Calculated properties

compound & space group & functional & remark & result \\
\hline
monoclinic La₈Zn₇GeC₈ & Cm & r2SCAN meta-GGA & the magnetic order is undecided & largest atom-resolved magnetic moment 0.03 μ_B; saturation magnetization 0.02 T; magnitude of the spin polarisation P at the Fermi energy 12 % \\
orthorhombic CePtGe₂ & Immm & r2SCAN meta-GGA & - & largest atom-resolved magnetic moment 1.04 μ_B; saturation magnetization 0.04 T; magnitude of the spin polarisation P at the Fermi energy 5 %; energy advantage of parallel spin alignment over the best alternative arrangement -29 meV per magnetic atom \\
Ba7Sr8TaO4(O2)14 & P1 & r2SCAN meta-GGA & the magnetic order is undecided & largest atom-resolved magnetic moment 0.66 μ_B; saturation magnetization 0.02 T; energy advantage of parallel spin alignment over the best alternative arrangement 0.0 meV per magnetic atom \\
LiUO3 & R3c & r2SCAN meta-GGA & - & largest atom-resolved magnetic moment 0.92 μ_B; saturation magnetization 0.00 T; energy advantage of parallel spin alignment over the best alternative arrangement -7 meV per magnetic atom \\
triclinic Y₁₆PdAl₁₅O₄₈ & P1̄ & r²SCAN0 & the magnetic order is undecided & largest atom-resolved magnetic moment 0.60 μ_B; saturation magnetization 0.01 T \\
Ca3Al8ZrO16 & Cm & r2SCAN meta-GGA & the magnetic order is undecided & largest atom-resolved magnetic moment 0.80 μ_B; saturation magnetization 0.08 T \\
trigonal PbIr₂O₆ & P3̄1m & r2SCAN meta-GGA & - & largest atom-resolved magnetic moment 0.43 μ_B; saturation magnetization 0.19 T; magnitude of the spin polarisation P at the Fermi energy 67 %; energy advantage of parallel spin alignment over the best alternative arrangement 5 meV per magnetic atom \\
orthorhombic BaCu₃O₄ & Cmmm & r²SCAN+U & - & largest atom-resolved magnetic moment 0.62 μ_B; saturation magnetization 0.00 T \\